Computed values

Compound; Symmetry; Case; Method; Remark; Result
titanium orthosilicate; No. 164; -; WC; -; calculated Eg 3.28 eV
A7 antimony; -; at 3 GPa; revTPSS; doubtful; DOS near EF (about ±0.2 eV) 0.126 states/eV per atom